Calculated properties

Zn3HgTe4 (P1), Sb_Te (site 4 of 4), sublattice concentration 1/16 / HSE06 / theoretical maximum gap around the Fermi energy: 1.356 eV / theoretical energy gap between occupied and unoccupied states: 0.000 eV